Ruddlesden-Popper Al2Gd2O7Sr, neutral V(Gd) center, 48-atom cell, μi = μi(pure element); SevenNet-l3i5+D3(BJ) (machine-learned potential); energy of formation 11.9 eV
Mg3Y3PtCuAl (P3), neutral Y interstitial, 27-atom cell; r2SCAN meta-GGA; density of states within about 0.4 eV of the Fermi energy 0.564 states/eV per atom
MgPt6Ti (P4/mmm), neutral V(Mg) center, cell size N_atoms = 32; GGA-PBEsol; density of states within about 0.4 eV of the Fermi energy 0.659 states/eV per atom
Mo2RuTe4 (P-1), (010) surface, 13.9 Å thick film; r2SCAN meta-GGA; conduction band minimum below the vacuum level 4.4 eV
SrSnO3 (Cmcm), Bi substituting for Sn, 1 in 6; GGA-PBEsol (remark: doubtful: the moment doesn't fit the electron count, so bands are partly filled on this k-mesh); net spin magnetization integrated over the cell 0.778 μ_B; max. atomic spin moment ms 0.108 μ_B
Hf2Nb2CN2 (C2), P substituting for C, 1 in 5; HSE06 hybrid DFT; density of states within about 0.4 eV of the Fermi energy 0.320 states/eV per atom
Au3Ba2Sb4Sn (C222); r2SCAN meta-GGA; density of states within about 0.4 eV of the Fermi energy 0.316 states/eV per atom
AuBi (P6_3/mmc), (10-10) surface, 7.9 Å thick film; GGA-PBEsol; work function Φ 3.9 eV
C5NbZr4 (I4/mmm), W(Zr) center (site 2 of 2), with 25% tungsten; DFT-LDA; density of states within about 0.4 eV of the Fermi energy 0.321 states/eV per atom
I2S2Zr, As(S) center (site 2 of 2) in a sheet, substituted fraction x = 1/12; PET-OMat-S (machine-learned potential); substitutional energy 1.4 eV
HfTi7N4 (Imm2), neutral N vacancy (site 3 of 3), 36-atom cell; mBEEF; density of states within about 0.4 eV of the Fermi energy 0.537 states/eV per atom
CdPb2S2Se (P1); GGA-PBEsol (remark: doubtful: it relaxed to a cell whose proportions differ from the given one's by over 8%); mh* (harmonic average over directions) 0.331 m_e; GH 19.94 GPa; isotropic Young's modulus in the Voigt–Reuss–Hill (VRH) scheme 51.32 GPa; Poisson's ratio νH in the Hill approximation 0.287; longitudinal sound speed in the polycrystalline material 3.037 km s⁻¹
Ra2YMoO6 (Fm-3m), (110) surface, 6.0 Å film; PET-MAD-S 1.6 (machine-learned potential); specific surface energy 1.2 J m-2
InLaMgSr (F-43m), (110) surface, 14.0 Å thick film; r2SCAN meta-GGA; mean nearest-neighbour distance 3.367 Å; film thickness measured between the outermost atomic centers 11.97 Å; smallest interatomic separation 3.268 Å
BaS3Y2 (P-3m1), (10-10) surface, 6.9 Å thick film; HSE06 hybrid DFT; theoretical band gap 0.0 eV
TaVCo10Cu4 (Cmmm); PBEsol+DMFT; theoretical band gap 0.0 eV
CrMn2Ni (P4/mmm); MEAM (force field); softest optical mode frequency at q = 0 (negative if unstable) 167.0 1/cm
Ge2TaZr2 (P4/mbm), (100) surface, 6.9 Å thick film; MS-PBEl (remark: doubtful: it includes the strain energy of another functional's geometry); specific surface energy 2.4 J m-2
GaNi2Y (R-3m), (11-20) surface, 12.3 Å thick film; AM05 (remark: doubtful: it includes the strain energy of another functional's geometry); specific surface energy 1.8 J m-2
RhTi2 (I4/mmm), Ca(Rh) center, with 20% calcium; HSE06 hybrid DFT; density of states within about 0.4 eV of the Fermi energy 0.441 states/eV per atom
FrTe2V (C2/c), (001) surface, 11.3 Å thick film; HSE06 hybrid DFT (remark: doubtful: it includes the strain energy of another functional's geometry); specific surface energy 0.3 J m-2
MgMnSi (P4/nmm), (100) surface, 7.6 Å thick film; GGA-PBEsol; mean nearest-neighbour distance 2.475 Å; film thickness measured between the outermost atomic centers 5.844 Å; smallest interatomic separation 2.331 Å
Rh7Co2 (P-31m), (10-10) surface, 7.9 Å film; HSE06 hybrid DFT (remark: not the ground state); work function Φ 4.3 eV
SrSnS2 (Pmn21), (100) surface, 10.4 Å film; WC (remark: doubtful); specific surface energy 0.8 J m-2